Calculated properties

Crystal & Space group & System & Method & Remark & Result \\
\hline
a-InGaZnO$_4$ obtained at a quenching rate of 3 K ps⁻¹ & - & Ga atom (bonded to 5 O; 3.39 Å from the defect) at an O vacancy (charge +2; the missing O was bonded to 3 In; nearest metals In at 2.2 Å, In at 2.3 Å, In at 2.4 Å, Zn at 2.8 Å and Ga at 3.4 Å) & DFT (r2SCAN) & such values missed their lab check; a learned potential made the glass; includes a lasting rearrangement of the glass & ⁷¹Ga QCC (C_Q) 22.0 MHz; electric-field-gradient (EFG) asymmetry η 0.50 \\
H⁺ fragment ion production via e⁻ + SiH(NH$_2$) → Si(NH$_2$) + H⁺ + 2e⁻ in the gas phase & - & - & B2GP-PLYP-D3(BJ)//ωB97X-D3(BJ) & not checked against measurements & thermochemical reaction threshold ΔE(0 K) 16.69 eV \\
the product complex of the gas-phase protolysis Co(acac)2 + HCl → Co(acac)Cl + Hacac & - & quartet; Hacac: acetylacetone (enol), acac: acetylacetonate & ωB97X-D3(BJ) & - & scissile Co–O bond distance 2.06 angstrom; Mayer bond order (MBO) of the Co–O bond cleaved during the reaction 0.28; scissile H–Cl bond distance 4.69 angstrom; Mayer bond order (MBO) of the H–Cl bond cleaved during the reaction 0.00; Co–Cl distance (bond formed in the reaction) 2.21 angstrom; Mayer bond order of the new Co–Cl bond made by the reaction 0.83 \\
amorphous In-Ga-Zn oxide (In:Ga:Zn = 10:1:1) & - & O atom (bonded to 2 In and 1 Ga; 1.62 Å from the defect) at interstitial H (charge +1; as a hydroxyl; nearest metals Zn at 2.4 Å, In at 2.6 Å, Ga at 2.6 Å, In at 2.7 Å and In at 2.8 Å) & HSE06 on r2SCAN geometries & such values missed their lab check; a learned potential made the glass & ¹⁷O NMR quadrupolar coupling parameter C_Q 3.93 MHz \\
thermal ALD of Rh on Rh(111) from Rh(Me-amd)(CO)2, then CH3CH2I, then H2 & - & doses: 10 Pa for 2 s then 100 Pa for 10 s then 100 Pa for 10 s, with 5 s purges, Me-amd: N,N'-dimethylacetamidinate & a mean-field microkinetic model on optB88-vdW//rev-vdW-DF2 (worse than guessing on published processes) & this model missed its lab check; the model has no sink for the precursor's carbon, so any that stays limits growth; unlimited, CVD-like growth from an endless supply of gas, with solid C favoured & net per-cycle Rh growth at 300 °C 4.5 atoms/nm²; net per-cycle Rh growth at 400 °C 36 atoms/nm² \\
a-In-Zn-O (cation ratio In:Zn = 5:1) & - & O atom (bonded to 3 In; 3.51 Å from the defect) at an O vacancy (charge +2; the missing O was bonded to 4 In; nearest metals In at 2.3 Å, In at 2.5 Å, In at 2.6 Å, In at 2.7 Å and Zn at 3.2 Å) & DFT (r2SCAN) & such values missed their lab check; a learned potential made the glass & ¹⁷O NMR quadrupolar coupling parameter C_Q 6.09 MHz; electric-field-gradient (EFG) asymmetry η 0.49 \\
the gas-phase dissociative ionization e⁻ + TaO(OMe) → Ta(OMe)⁺ + O + 2 e⁻ & - & - & B2GP-PLYP-D3(BJ)//ωB97X-D3(BJ) & not checked against measurements; a ground state's spin is unsure & thermochemical reaction threshold ΔE(0 K) 14.76 eV \\
amorphous Al$_2$O$_3$ surface with an OH density of 7.2 nm⁻² & - & reaction MoCl5 → MoCl4* + Cl* at a full inhibitor layer of CF3C2H4SH (bound by CF3C2H4SH + OH* → C3H4SF3* + H2O; 2.7 per nm²), less one molecule per cell,, lateral cell area 1.11 nm², under 10 Pa of gas & transition-state theory on HSE06-D3(BJ)//r2SCAN+rVV10 & not checked against measurements; from a constrained structure, not a true saddle; one patch of a glass that a learned potential made; the slab has a lower form; with estimated vibrations & log k (base 10, k in s⁻¹) for the surface reaction from the adsorbed state at 400 °C 2.0 \\
AlN(10-10), with one NH2 on each top Al and one H on each top N & - & band of the N-C stretch of CH3 bonded to N (the 3rd highest in wavenumber of 3 such; 2 modes per cell) at the reacting site after the step N-H* + Hf(NEtMe)4 → N-Hf(NEtMe)3* + HNEtMe, 0.9 nm² cell & DFT-PBEsol & the product may have lower forms & ω$_{harm}$ (intensity-weighted mean) 987 cm^-1 \\
alpha-quartz silica & P3$_2$21, trigonal & Ir at an interstitial site, spin magnetic moments of 0 and 1 μB in charge states +3 and +2, respectively, metastable in charge state +2 & hybrid DFT (HSE06) & a lower electronic state was found; an unsure charge correction; such values missed their lab check & reorganization energy in charge state +3, from the optimized geometry of charge state +2 1.63 eV; S$_{HR}$ in charge state +3, from the geometry of charge state +2 72; effective mode energy in charge state +3, one-dimensional +3/+2 configuration coordinate 19 meV; reorganization energy in charge state +2, from the optimized geometry of charge state +3 1.71 eV; S$_{HR}$ in charge state +2, from the geometry of charge state +3 94; effective mode energy in charge state +2, one-dimensional +3/+2 configuration coordinate 15 meV \\
gas-phase reaction ZrF4 + NH3 → ZrF3(NH2) + HF & - & - & ωB97M(2)//PBE0-D3(BJ) & not checked against measurements & ΔH_298K for the reaction 112.5 kJ mol⁻¹ \\
IrF$_2$ on Ir(111) & - & - & rev-vdW-DF2 & this method missed its lab check & formation energy w.r.t. Ir(s) + HF(g) + H$_2$(g) 1.28 eV \\
bare W(110) vs. methylated amorphous SiO$_2$ standing in for SiOCH, σ(Si-CH$_3$) = 2.8 nm⁻², σ(OH) = 1.4 nm⁻² & - & initial uptake of tetrakis(dimethylamido)hafnium after the inhibitor butanal (100 Pa; a full layer wherever it stays), precursor supplied at 10 Pa & transition-state theory on optB88-vdW//r2SCAN+rVV10 (no better than guessing on published processes) & r2SCAN+rVV10 missed its lab check on sticking probabilities; first steps on ideal surfaces, not a film's selectivity; one patch of a glass that a learned potential made; the slab may have a lower form; this approach missed its lab check on selectivity; uptake on SiOCH may be too high; uptake on W(110) may be too high & orders of magnitude by which uptake on W(110) is faster than on SiOCH at 150 °C -16.1; orders of magnitude by which uptake on W(110) is faster than on SiOCH at 250 °C -15.1; orders of magnitude by which uptake on W(110) is faster than on SiOCH at 350 °C -14.3 \\
Cl on O's site in amorphous Ga-Zn oxide (Ga:Zn = 5:1) & - & at an O site originally bonded to Ga at 1.87 Å, Ga at 1.93 Å, Ga at 1.95 Å & DFT (r2SCAN) & a learned potential made the glass; not checked against measurements; one site in one model; includes a lasting rearrangement of the glass & energy of the oxygen vacancy filling reaction with half a molecule of Cl$_2$ (defect charge 0 unfilled and +1 filled, Fermi level at the conduction band minimum, negative if favoured) -1.44 eV; energy of the oxygen vacancy filling reaction with half a molecule of Cl$_2$ (defect charge +2 unfilled and +1 filled, Fermi level at the conduction band minimum, negative if favoured) -1.67 eV \\
the reaction SiCl2F2* → SiCl2F* + F* on Si-terminated TaSi2(10-12) & - & - & harmonic transition-state theory on optB88-vdW//rev-vdW-DF2 & the same calculation in rev-vdW-DF2 missed its lab check on barriers; the saddle is mainly another motion than the bond's breaking & log10 of the forward rate constant in s⁻¹ at 200 °C 4.5; log10 of the forward rate constant in s⁻¹ at 300 °C 5.8; log10 of the forward rate constant in s⁻¹ at 400 °C 6.7; log₁₀(k_−1/s⁻¹), reverse step, per site with θ = 1 for each reacting adsorbate, T = 300 °C 2.7; log10 of the reactive sticking probability at 300 °C -6.9 \\
the reaction CNH* → CN* + H* on Ni/Si-terminated NiSi(010) (axes b < a < c) & - & - & harmonic transition-state theory on optB88-vdW//rev-vdW-DF2 & the same calculation in rev-vdW-DF2 missed its lab check on barriers & log10 of the forward rate constant in s⁻¹ at 200 °C 5.3; log10 of the forward rate constant in s⁻¹ at 300 °C 6.7; log10 of the forward rate constant in s⁻¹ at 400 °C 7.7; log₁₀(k_−1/s⁻¹), reverse step, per site with θ = 1 for each reacting adsorbate, T = 300 °C 3.8 \\
amorphous oxide with a metal composition of In:Ga:Zn = 2:3:1 & - & Ga atom (neighbours O at 1.79, 1.82, 1.88 and 1.96 Å; nearest metal In at 2.93 Å; 3.06 Å from the defect) at an O vacancy (charge +2; the missing O was bonded to 1 In, 1 Ga and 1 Zn; nearest metals In at 2.8 Å, Zn at 2.9 Å, Ga at 3.1 Å, In at 3.3 Å and Ga at 3.5 Å) & r2SCAN ΔSCF & not checked against measurements; a learned potential made the glass; includes a lasting rearrangement of the glass; without the cell's charged background, about 0.2 eV higher per unit of positive charge & ΔBE(Ga 2p) relative to the Ga mean in the defect-free film 0.49 eV \\
amorphous oxide with a metal composition of In:Ga:Zn = 2:1:1 & - & O atom (bonded to 2 In, 1 Ga and 1 Zn; 2.84 Å from the defect) at an O vacancy (charge 0; the missing O was bonded to 2 In, 1 Ga and 1 Zn; nearest metals Ga at 1.7 Å, In at 2.0 Å, In at 2.2 Å, Zn at 2.2 Å and Zn at 3.1 Å) & LAK on r2SCAN geometries & such values missed their lab check; a learned potential made the glass; it may ionize in a larger cell & ¹⁷O NMR quadrupolar coupling parameter C_Q -2.72 MHz \\
hexagonal gallium nitride & - & defect pair of Al substituting for Ga and H at an interstitial site, charge +1, Cs symmetry, local vibrational mode: the 2nd highest of 6 & DFT (r2SCAN) & may lie within the host's longitudinal optical band & H→D isotope shift of the defect's harmonic vibrational frequency -3.7 cm^-1; harmonic H/D frequency ratio with the defect's H replaced by D 1.005; change in harmonic vibrational wavenumber on ¹⁵N labelling of a neighbouring ¹⁴N atom -5.5 cm^-1 \\
the gas-phase dissociative ionization e⁻ + HfF2Cl2 → HfF2Cl⁺ + Cl + 2 e⁻ & - & - & r2SCAN-D4//ωB97X-D3(BJ) & not checked against measurements & thermochemical reaction threshold ΔE(0 K) 13.25 eV \\
silver adatom on free-standing monolayer hexagonal BN & - & - & r2SCAN+rVV10 with spin–orbit coupling & the conduction band edge is a weakly bound state; such values missed their lab check & donor ionization energy (+/0) 4.70 eV; (0/-) level's depth below the conduction band minimum 1.04 eV \\
transition state for the gas-phase silylation reaction ZnCl$_2$ + SiH$_2$Cl$_2$ → Zn(SiHCl$_2$)Cl + HCl & - & singlet PES & ωB97X-D3(BJ) & - & forming H–Cl bond length 1.58 angstrom; Mayer bond order of the incipient H···Cl bond 0.40 \\
anatase (titanium dioxide) & - & Al substituting for Ti, charge +1, spin 1, about Cs symmetry, nucleus: Al with 6 O at 1.87 to 2.06 Å, part of the defect, 1.98 Å from the atom with the most spin & hybrid DFT (HSE06) & a lower, rearranged state exists & ∫(ρ↑ − ρ↓) dV over the atom's Voronoi cell -0.011 electrons; s-orbital spin population in the atom's PAW sphere -0.004 electrons; p-projected spin magnetization within the atom's PAW sphere -0.007 electrons; d-projected spin magnetization within the atom's PAW sphere -0.003 electrons \\
solid Al(C4H11N)(Me)Cl2 (C4H11N has SMILES CC(C)(C)N) & - & crystal of discrete molecules, P212121, 4 f.u. per primitive cell & rev-vdW-DF2 & - & Al-Cl bond length (avg.) 2.188 angstrom; Al-C bond length (avg.) 1.951 angstrom; Al-N bond length (avg.) 1.988 angstrom; nearest Cl–H distance between neighboring molecules 2.57 angstrom; shortest nonbonded H...H distance between molecules 2.28 angstrom; nearest C–H distance between neighboring molecules 2.91 angstrom \\
initially bare wurtzite ZnO(10-10), after adsorbing 3.0 HF per nm² & - & removal of one surface atom as H2O(g), 1.34 nm² cell & rev-vdW-DF2//r2SCAN+rVV10 & not checked against measurements; an upper bound & ΔE$_{removal}$ at the most favorable site found, with any ligands drawn from the surface 1.67 eV \\
gas-phase reaction Ru(EtCp)(dmpd) + C6H5OH → Ru(OC6H5)(EtCp) + Hdmpd & - & second reactant: a molecular model of a phenolic hydroxyl; surface modeled: an oxidised carbon mask, or a resist; Hdmpd: 2,4-dimethyl-1,3-pentadiene, dmpd: 2,4-dimethylpentadienyl & ωB97X-D3(BJ) & the new group bends back onto the metal, which a surface may not allow & r(Ru–O) for the bond formed in the first product 2.03 angstrom; Mayer bond order of the new Ru-O bond in the first product 0.56; Hirshfeld charge of Ru in the first product 0.33 e \\
β-silicon nitride & - & defect pair of C substituting for N and Ge substituting for Si, charge 0, spin 1/2, on the N site with 3 Si at a mean 1.73 Å, about Cs symmetry, nucleus: N with 3 Si at 1.74 to 1.75 Å, 2.84 Å from the atom with the most spin, mean of 2 alike & r2SCAN on HSE06 geometries & - & ¹⁴N quadrupole coupling constant e²qQ/h -1.89 MHz; ∫(ρ↑ − ρ↓) dV over the atom's Voronoi cell 0.066 electrons \\
a-In-Ga-O (cation ratio In:Ga = 3:1) & - & O atom (bonded to 3 In; 2.52 Å from the defect) at interstitial H (charge -1; as H on metal; nearest metals In at 1.8 Å, In at 2.1 Å, In at 3.1 Å, In at 3.5 Å and In at 3.7 Å) & DFT (r2SCAN) & not checked against measurements; a learned potential made the glass; usually not the lowest form at this charge; without the cell's charged background, about 0.2 eV higher per unit of positive charge; with the core hole its sign may differ & O 1s BE shift (initial state only) vs. mean O BE of the defect-free film -0.30 eV; O 1s binding energy shift in the initial-state approximation, relative to the same atom without the defect -0.25 eV \\
O vacancy in the vicinity of the a-InGa$_3$Zn$_2$O$_8$/a-Al$_2$O$_3$ interface & - & 1.1 Å into the amorphous InGa3Zn2O8 from interface 1, total charge +1, reaction: H in the O vacancy → the vacancy + H on a nearby anion & DFT (r2SCAN) & one path at one site in one model; not checked against measurements & forward reaction barrier 1.29 eV; reverse energy barrier 0.69 eV; reaction energy 0.60 eV \\
NiAl (nickel monoaluminide) & Pm$\bar{3}$m, cubic & Fe diffusion via vacancies, on the Al sublattice, in a pair with one Al vacancy & DFT (r2SCAN) & not checked against measurements; activation energies built on it missed their lab check & 3D migration barrier 2.22 eV; highest saddle-point energy for solute jumps, relative to the most stable solute–vacancy pair 2.22 eV \\
(bis(trimethylsilyl)amido)diethylindium adsorbed on bare Cu(111) & - & not dissociated, surface concentration 0.67E14 cm-2 & r2SCAN+rVV10 & - & shortest bond length between an In atom of the adsorbate and an Cu atom of the surface 2.72 angstrom; shortest bond length between an N atom of the adsorbate and an Cu atom of the surface 2.12 angstrom; largest adsorption-induced change in In-N bond length 0.208 angstrom; largest adsorption-induced change in Si-N bond length 0.063 angstrom; largest adsorption-induced change in In-C bond length 0.060 angstrom \\
the reaction RhCl3* + SiH3* → RhCl2* + SiH3Cl* on Si-terminated MnP-type RhSi(011) (axes b < a < c) & - & - & harmonic transition-state theory on r2SCAN+rVV10//rev-vdW-DF2 & the same calculation in rev-vdW-DF2 missed its lab check on barriers; further bonds break past the saddle & base-10 logarithm of the per-site forward rate constant in s⁻¹ at 200 °C and unit coverages 9.7; base-10 logarithm of the per-site forward rate constant in s⁻¹ at 300 °C and unit coverages 10.5; base-10 logarithm of the per-site forward rate constant in s⁻¹ at 400 °C and unit coverages 11.0; log₁₀(k_−1/s⁻¹), reverse step, per site with θ = 1 for each reacting adsorbate, T = 300 °C 13.1 \\